bare monoclinic HfO2(-111), Si atom (bonded to 3 H and Si) of intact adsorbed Si2H6, coverage 0.76 per nm² | r²SCAN ΔSCF on r²SCAN+rVV10 geometries (remark: not checked against measurements; at best metastable, as a reacted form is lower) | Si 2p3/2 BE shift (reference: Si attached to Si and 3 H in Si2H6 vapor) -1.71 eV | initial-state Si 2p3/2 binding energy shift with respect to Si bound to 3 H and another Si in gaseous Si2H6 -0.20 eV | final-state contribution to the Si 2p3/2 core-level shift relative to Si bonded to 3 H and Si in gas-phase Si2H6 -1.51 eV